Simulation summary

SnMgO$_2$ (space group No. 129); PBE0@PBE; calculated smallest direct gap: 3.539 eV